DFT results

compound & space group & theory & result \\
\hline
Fe2CoPt3 & Cmmm & r²SCAN & magnetization 1.35 T; electron spin polarisation at ε_F -59 % \\
orthorhombic Zn2Pt3La2 & Cmcm & r²SCAN & real relative permittivity (n² − k²) at 633 nm -3.1; optical dielectric constant (imaginary part, 633 nm) 18 \\